DFT results

Within r2SCAN+rVV10, 1T-HfS2 [P-3m1] (element: S) is found to have an energy to create one sulfur vacancy on a crystal facet of 4.37 eV.
HfLu$_{2}$S$_{5}$ [C2/m, no. 12] was studied in r2SCAN+D4, where its energy to create one sulfur vacancy on a crystal facet equals 4.62 eV.
Hf$_{4}$Lu$_{2}$BaS$_{12}$ [C2/m, no. 12] (element: S) was studied in r2SCAN+rVV10, where its energy to create one sulfur vacancy on a crystal facet equals 4.54 eV.